compound	symmetry	system	functional	remark	result
amorphous In-Ga-Zn oxide (In:Ga:Zn = 1:2:1)	-	In atom (neighbours O at 2.05, 2.15, 2.16, 2.17, 2.31 and 2.42 Å; nearest metal Zn at 3.13 Å; 4.06 Å from the defect) at an O vacancy (charge +1; the missing O was bonded to 3 Ga; nearest metals Ga at 1.8 Å, Ga at 1.8 Å, Ga at 2.4 Å, Ga at 3.3 Å and Zn at 3.4 Å)	HSE06 on r2SCAN geometries	a learned potential made the glass; this form is never the stable one in HSE06	s-like net spin within the atom's PAW radius 0.001 electrons; p-orbital spin population in the atom's PAW sphere 0.000 electrons; atomic d spin population ρ_d within the PAW radius 0.000 electrons
amorphous In-Zn-O with In:Zn = 1:2	-	O atom (neighbours Zn at 2.02 Å (which has 5 O), Zn at 2.13 Å (5 O), In at 2.17 Å (5 O), In at 2.19 Å (5 O); 2.45 Å from the defect) at an O vacancy (charge 0; the missing O was bonded to 2 In and 3 Zn; nearest metals Zn at 2.0 Å, In at 2.0 Å, Zn at 2.1 Å, In at 2.2 Å and Zn at 2.5 Å)	LAK on r2SCAN geometries	such values missed their lab check; a learned potential made the glass; it may ionize in a larger cell; the sign means little, as η is near 1	nuclear quadrupole coupling constant C_Q of ¹⁷O 1.64 MHz; asymmetry parameter η of the electric field gradient tensor 0.93
single Na adatom on free-standing graphene containing a reconstructed V2(555-777) divacancy	-	-	HSE06+rVV10 on r2SCAN+rVV10 geometries	the same calculation in r2SCAN+rVV10 missed its lab check	binding energy at the global-minimum site with respect to the free atom, positive if bound 2.23 eV; ΔE_TS for atom permeation, referenced to the gas-phase atom 6.82 eV; most favourable site energy, adatom on the perfect sheet taken as zero -1.43 eV; energy relative to an adatom on the pristine sheet at the transition state for passing through 7.62 eV
InGaZnO4 (indium gallium zinc oxide)	P2/m	Ga-site Si neighboring a vacancy on the Ga sublattice, Ga and Zn ordered in rows, charge -1, spin 1/2, about C1 symmetry, nucleus: O with 2 Ga at 1.89 to 2.20 Å and 2 Zn at 1.98 to 1.99 Å, 2.55 Å from the atom with the most spin	r2SCAN on HSE06 geometries	this charge is never the stable one; in a test radical the isotropic part was over 25% off the all-electron value	¹⁷O isotropic hyperfine coupling constant -24.8 MHz; ¹⁷O dipolar hyperfine coupling T (A∥ = a_iso + 2T) -16.2 MHz